Crystal	System	Method	Remark	Core-level Hf 4f7/2 binding-energy shift (relative to the substrate's own line) [eV]	Initial-state part of the Hf 4f7/2 shift (relative to the substrate's own line) [eV]	Final-state (screening) part of the Hf 4f7/2 shift (relative to the substrate's own line) [eV]
OH-terminated m-HfO2(001) (7.6 bridging OH nm⁻²)	Hf atom (in C7H12HfNO; bonded to O, N and 5 C, and to 3 O of the surface) of the adsorbed product of the step O-Hf(C5H5)(NMe2)2* + H2O → O-Hf(C5H5)(NMe2)(OH)* + HNMe2 (earlier: HfCp(NMe2)3 binds at O-H and loses NMe2 as HNMe2), coverage 0.95 per nm²	r2SCAN ΔSCF on r2SCAN+rVV10 geometries	its lab check passed, but had no case like this; the product may have lower forms; less sure for a transition metal in a compound	0.16	0.24	-0.08